Simulation summary

Mo_2 supported on hydroxylated α-Al2O3 (0001) with 15.3 bridging OH/nm², lowest-energy structure found, unreacted with the surface; HSE06+D3(BJ)//r²SCAN+rVV10 (remark: the same calculation in r2SCAN+rVV10 missed its lab check); binding energy per atom relative to free atoms (positive = bound) 2.00 eV
6-atom Cu nucleus on a substrate-free MoS2 monolayer with one S vacancy for every 16 top S sites, lowest-energy structure found, unreacted with the surface; HSE06+D3(BJ)//r²SCAN+rVV10 (remark: the same calculation in r2SCAN+rVV10 missed its lab check); binding energy per atom relative to free atoms (positive = bound) 2.72 eV
Cu(111)-supported Nb3 cluster, lowest-energy structure found, unreacted with the surface; DFT (PBEsol) (remark: the same calculation in r2SCAN+rVV10 missed its lab check; the program warned about an electronic state); binding energy per atom relative to free atoms (positive = bound) 5.84 eV
Pd_6 on Si(111) terminated with 1 ML CH3, counted as one CH3 per top Si atom, lowest-energy structure found, unreacted with the surface; HSE06+D3(BJ)//r²SCAN+rVV10 (remark: the same calculation in r2SCAN+rVV10 missed its lab check; may include a change of the surface itself; an atom lies within the surface; rests on an intact structure that is metastable against reacting with the surface); binding energy per atom relative to free atoms (positive = bound) 1.96 eV
Ni_2 cluster supported on a WS2 monolayer, lowest-energy structure found, unreacted with the surface; rev-vdW-DF2 (remark: the same calculation in r2SCAN+rVV10 missed its lab check; the program warned about an electronic state); binding energy per atom relative to free atoms (positive = bound) 3.21 eV
Mo(110)-supported Sn2 cluster, lowest-energy structure found, unreacted with the surface; DFT (PBEsol) (remark: the same calculation in r2SCAN+rVV10 missed its lab check; the program warned about an electronic state); binding energy per atom relative to free atoms (positive = bound) 4.83 eV
a 2-atom Al cluster on bare β-Si3N4(0001), lowest form found, unreacted with the surface; HSE06+D3(BJ)//r²SCAN+rVV10 (remark: the same calculation in r2SCAN+rVV10 missed its lab check; the surface is metastable, as it has a lower form); binding energy per atom relative to free atoms (positive = bound) 4.43 eV
a 4-atom Sn cluster on α-cristobalite SiO2(101) with 4.9 F per nm², lowest form found, unreacted with the surface; rev-vdW-DF2 (remark: the same calculation in r2SCAN+rVV10 missed its lab check; the program warned about an electronic state; the flat form isn't level); binding energy per atom relative to free atoms (positive = bound) 2.39 eV
Pt_3 cluster on a 1T-HfS2 monolayer, lowest-energy structure found, surface reactions included; DFT (PBEsol) (remark: the same calculation in r2SCAN+rVV10 missed its lab check; it reacts with the surface, and a lower structure may well be missing; the program warned about an electronic state); binding energy per atom relative to free atoms (positive = bound) 5.53 eV